DFT results

Task: estimate the DFT (r2SCAN) result for NdVGe₃ in P6₃/mmc (remark: 4f moments left out).
Answer: logarithmic derivative of the magnetic moment with respect to volume 2.28 and bulk modulus (K) 92.5 GPa